First-principles data

clean Ru(0001) vs. amorphous SiO2 with 4.1 OH/nm², initial uptake of bis(cyclopentadienyl)ruthenium after the inhibitor aniline (100 Pa; a full layer wherever it stays), under 10 Pa of precursor
functional: transition-state theory on optB88-vdW//r2SCAN+rVV10 (no better than guessing on published processes)
remark: r2SCAN+rVV10 missed its lab check on sticking probabilities; first steps on ideal surfaces, not a film's selectivity; one patch of a glass that a learned potential made; the slab has a lower form; this approach missed its lab check on selectivity; uptake on Ru(0001) may be too high
log10 of the uptake selectivity for Ru(0001) over SiO2 (ratio of rates) at 150 °C: 14.4
log10 of the uptake selectivity for Ru(0001) over SiO2 (ratio of rates) at 250 °C: 11.2
log10 of the uptake selectivity for Ru(0001) over SiO2 (ratio of rates) at 350 °C: 8.8